The reaction [C8H17O3P]H* + MoO2Cl2 → [C8H17O3P]MoOCl2(OH)* at a full inhibitor layer of octylphosphonic acid (bound by OctPO3H2 → PC8H18O3* + ½ H2; 5.0 per nm²), less one molecule per cell, on bare TiN(100) (1.78 nm² cell) was studied in r²SCAN+rVV10 (remark: not checked against measurements; a higher saddle may lie on the way; its electronic state is in doubt; the top may be a constrained point on the way into the layer), where its energy of the transition state with respect to the separated reactants equals -0.31 eV.
Within r²SCAN+rVV10, the reaction O-H* + MoO2Cl2 → O-MoO2Cl* + HCl at a full inhibitor layer of benzoic acid (bound by PhCOOH + OH* → C7H5O2* + H2O; 3.4 per nm²) on a-SiO2 slab with 4.1 surface OH per nm² (1.45 nm² supercell) (remark: not checked against measurements; one patch of a glass that a learned potential made; the slab has a lower form) is found to have an energy of the transition state with respect to the separated reactants of 1.08 eV, an activation barrier from the adsorbed state of 1.56 eV, a ΔE, separated reactants → adsorbed products of 0.99 eV and an overall reaction energy, separated reactants to separated products of 0.73 eV.
The reaction AlH3(NMe3) → AlH3* + NMe3* (AlH3(NMe3) = trihydrido(trimethylamine)aluminium) at a full inhibitor layer of butanethiol (bound by BuSH → C4H9S* + ½ H2; 6.1 per nm²) on clean Cu(111) (1.48 nm² supercell) was studied in r²SCAN+rVV10 (remark: not checked against measurements; a higher saddle may lie on the way; an unconfirmed saddle; includes a rearrangement of the surface; other bonds change too; the inhibitors move aside, over an unknown barrier), where its energy of the transition state with respect to the separated reactants equals 1.90 eV, its activation barrier from the adsorbed state equals 2.15 eV and its change in transition-state energy due to the inhibitor (inhibited − uninhibited, most favorable site on each) equals 3.08 eV.
The reaction [C5H7O2]* + HfCp2Me2 → Me* + [C5H7O2]Hf(C5H5)2Me* (HfCp2Me2 = bis(cyclopentadienyl)dimethylhafnium) at a full inhibitor layer of acetylacetone (enol) (bound by Hacac → C5H7O2* + ½ H2; 2.5 per nm²) on clean Ru(0001) (1.57 nm² supercell) was studied in optB88-vdW//r²SCAN+rVV10 (remark: not checked against measurements; other bonds change too), where its energy of the transition state with respect to the separated reactants equals -0.08 eV, its activation barrier from the adsorbed state equals 1.02 eV and its ΔE, separated reactants → adsorbed products equals -1.47 eV.
Within HSE06-D3(BJ)//r²SCAN+rVV10, the reaction O-H* + InCp → O-In* + CpH (InCp = (cyclopentadienyl)indium) at a full inhibitor layer of (dimethylamino)trimethylsilane (bound by SiMe3(NMe2) + H* → SiC3H9* + C2H7N; 2.5 per nm²) on a-HfO2 slab with 6.7 surface OH per nm² (1.19 nm² supercell) (remark: not checked against measurements; one patch of a glass that a learned potential made) is found to have an energy of the transition state with respect to the separated reactants of 0.41 eV, an activation barrier from the adsorbed state of 1.16 eV, a change in transition-state energy due to the inhibitor (inhibited − uninhibited, most favorable site on each) of 0.49 eV, a ΔE, separated reactants → adsorbed products of -0.55 eV and an overall reaction energy, separated reactants to separated products of 0.02 eV.
The reaction O-[C3H9Si]* + HfCl4 → O-HfCl3* + [C3H9Si]Cl at a full inhibitor layer of (dimethylamino)trimethylsilane (bound by SiMe3(NMe2) + H* → SiC3H9* + C2H7N; 3.4 per nm²), less one molecule per cell, on Si(100)-2×1 fully covered by H–Si–Si–OH dimers with the same orientation along the row (1.18 nm² supercell) was studied in rev-vdW-DF2//r²SCAN+rVV10 (remark: not checked against measurements), where its energy of the transition state with respect to the separated reactants equals 1.17 eV, its activation barrier from the adsorbed state equals 1.98 eV, its ΔE, separated reactants → adsorbed products equals -0.80 eV and its overall reaction energy, separated reactants to separated products equals -0.55 eV.
Within optB88-vdW//r²SCAN+rVV10, the reaction Ru(PhEt)* + H2 → RuH(PhEt·H)* on amorphous Si3N4 with 4.3 NH2 and 4.3 NH per nm², carrying the product of Ru(PhEt)(Et-chd) → Ru(PhEt)* + Et-chd (1.16 nm² supercell) (remark: not checked against measurements; a lower path may exist; a spin crossing wasn't calculated; its edge-sharing tetrahedra may be unusually reactive; its electronic state is in doubt; one patch of a glass that a learned potential made; the precursor's own reaction is doubtful; the reference surface relaxed to a lower form; the slab has a lower form; the surface rearranged as it relaxed) is found to have an energy of the transition state with respect to the separated reactants of 0.39 eV and a largest barrier from any local minimum along the path of 1.74 eV.
The reaction Ru(tmm)(CO)3 → RuC7H6O3* (in which the surface's O-H bond parts; Ru(tmm)(CO)3 = tricarbonyl(trimethylenemethane)ruthenium) at a full inhibitor layer of (dimethylamino)trimethylsilane (bound by SiMe3(NMe2) + H* → SiC3H9* + C2H7N; 2.8 per nm²), less one molecule per cell, on hydroxylated wurtzite ZnO(0001), with 5.6 bridging OH per nm² (1.44 nm² cell) was studied in ωB97M-V//r²SCAN+rVV10 (remark: not checked against measurements; the polar slab has an unscreened field), where its energy of the transition state with respect to the separated reactants equals 0.08 eV and its activation barrier from the adsorbed state equals 0.99 eV.
Within optB88-vdW//r²SCAN+rVV10, the reaction LaCp3 → C15H14La* + H* (by C-H scission; LaCp3 = tris(cyclopentadienyl)lanthanum) at a full inhibitor layer of (dimethylamino)trimethylsilane (bound by SiMe3(NMe2) → SiC5H14N* + ½ H2; 2.0 per nm²), less one molecule per cell, on clean W(110) (1.48 nm² supercell) (remark: not checked against measurements; a higher saddle may lie on the way; an unconfirmed saddle) is found to have an energy of the transition state with respect to the separated reactants of -1.68 eV, an activation barrier from the adsorbed state of 0.54 eV and a change in transition-state energy due to the inhibitor (inhibited − uninhibited, most favorable site on each) of 1.02 eV.
The reaction [C6H5N]H* + Hf(NMe2)4 → [C6H5N]Hf(NMe2)3* + HNMe2 (Hf(NMe2)4 = tetrakis(dimethylamido)hafnium) at a full inhibitor layer of aniline (bound by aniline → C6H6N* + ½ H2; 3.9 per nm²), less one molecule per cell, on Mo(110) with a (2×1) overlayer of 0.5 ML O in threefold hollow sites (1.82 nm² supercell) was studied in optB88-vdW//r²SCAN+rVV10 (remark: not checked against measurements; from a constrained structure, not a true saddle), where its energy of the transition state with respect to the separated reactants equals 0.63 eV and its activation barrier from the adsorbed state equals 1.75 eV.
The reaction O-H* + HfCl4 → O-HfCl3* + HCl at a full inhibitor layer of (dimethylamino)trimethylsilane (bound by SiMe3(NMe2) + H* → SiC3H9* + C2H7N; 3.3 per nm²), less one molecule per cell, on Si0.5Ge0.5(100) with OH on each dimer's Si and H on its Ge, on alternate sides of the row (1.22 nm² supercell) was studied in rev-vdW-DF2//r²SCAN+rVV10 (remark: not checked against measurements; one random arrangement of the alloy), where its energy of the transition state with respect to the separated reactants equals -0.15 eV, its activation barrier from the adsorbed state equals 0.73 eV, its change in transition-state energy due to the inhibitor (inhibited − uninhibited, most favorable site on each) equals 0.24 eV, its ΔE, separated reactants → adsorbed products equals -0.27 eV and its overall reaction energy, separated reactants to separated products equals -0.10 eV.
The reaction Hf(NMe2)4 → Hf(NMe2)3* + NMe2* (Hf(NMe2)4 = tetrakis(dimethylamido)hafnium) at a full inhibitor layer of butanethiol (bound by BuSH → C4H9S* + ½ H2; 7.0 per nm²) on clean Rh(111) (0.99 nm² supercell) was studied in optB88-vdW//r²SCAN+rVV10 (remark: not checked against measurements; a structure isn't fully relaxed; a surface atom is drawn up, over an unknown barrier; its electronic state is in doubt; r2SCAN+rVV10's magnetism here may be an artefact; the top may be a constrained point on the way into the layer), where its energy of the transition state with respect to the separated reactants equals 4.34 eV and its change in transition-state energy due to the inhibitor (inhibited − uninhibited, most favorable site on each) equals 6.89 eV.
Within optB88-vdW//r²SCAN+rVV10, the reaction Si-H* + Ru(PhEt)(Et-chd) → Si-Ru(Et-chd)(PhEt·H)* (Ru(PhEt)(Et-chd) = (1-ethyl-1,4-cyclohexadiene)(ethylbenzene)ruthenium) on H-passivated 4H-SiC(0001) with one H atom per top-layer Si (0.98 nm² supercell) (remark: r2SCAN+rVV10 missed its lab check on barriers; a higher saddle may lie on the way; a lower path may exist; on the hexagonally stacked one of this polytype's two terraces) is found to have an energy of the transition state with respect to the separated reactants of 1.50 eV.
The reaction O-H* + Hf(OtBu)4 → O-Hf(OtBu)3* + tBuOH (Hf(OtBu)4 = tetrakis(tert-butoxo)hafnium) on amorphous Si2N2O surface terminated with 1.7 NH2, 3.4 OH and 3.4 NH groups per nm² (1.18 nm² supercell) was studied in HSE06-D3(BJ)//r²SCAN+rVV10 (remark: r2SCAN+rVV10 missed its lab check on barriers; crowded by its periodic images; its edge-sharing tetrahedra may be unusually reactive; one patch of a glass that a learned potential made; the slab has a lower form), where its energy of the transition state with respect to the separated reactants equals -1.00 eV.
The reaction Mo(NtBu)2(NMe2)2 → C12H29MoN4* + H* (by C-H scission; Mo(NtBu)2(NMe2)2 = bis(tert-butylimido)bis(dimethylamido)molybdenum) on disordered RuO2 on Ru(0001) with an OH density of 3.8 nm⁻² (ruthenium native-oxide model) (1.57 nm² supercell) was studied in RPBE//r²SCAN+rVV10 (remark: r2SCAN+rVV10 missed its lab check on barriers; its electronic state is in doubt; one patch of a glass that a learned potential made), where its energy of the transition state with respect to the separated reactants equals 1.82 eV.
Within optB88-vdW//r²SCAN+rVV10, the reaction [C4H7O]* + Ru(tmm)(CO)3 → [C4H7O]Ru(tmm)(CO)2* + CO (Ru(tmm)(CO)3 = tricarbonyl(trimethylenemethane)ruthenium) at a full inhibitor layer of butanal (bound by butanal → C4H7O* + ½ H2; 5.4 per nm²) on bare Pt(111) (1.67 nm² cell) (remark: not checked against measurements; from a constrained structure, not a true saddle; the reference layer relaxed to a lower form) is found to have an energy of the transition state with respect to the separated reactants of 3.87 eV and an activation barrier from the adsorbed state of 4.40 eV.
The reaction MoCl5 → MoCl4* + Cl* at a full inhibitor layer of butanal (bound by butanal + H* → C4H9O*; 3.0 per nm²), less one molecule per cell, on m-ZrO2(-111) hydroxylated with 4.5 bridging OH nm⁻² (1.33 nm² supercell) was studied in rev-vdW-DF2//r²SCAN+rVV10 (remark: not checked against measurements; an unconfirmed saddle; the true top may be higher), where its energy of the transition state with respect to the separated reactants equals -2.25 eV and its change in transition-state energy due to the inhibitor (inhibited − uninhibited, most favorable site on each) equals 0.23 eV.